Formula & Space group & Theory & Remark & Enthalpy of mixing ΔH_mix from the Pm end members Zn3Al2Si3N8 and Mg3Al2Si3N8 [meV/atom] \\
\hline
Al2ZnMg2Si3N8 & Pm & r²SCAN & doubtful: it includes the strain energy of another functional's geometry & -1.592 \\